Formula	Symmetry	System	Theory	Work function Φ [eV]
tetragonal Co2PtNi	I4/mmm	(100)-oriented surface, 7.2-Å-thick slab	r2SCAN+rVV10	4.85
hexagonal Y2Rh3Si	P63/mmc	(10-10)-oriented surface, 4.7-Å-thick slab	SG4	3.16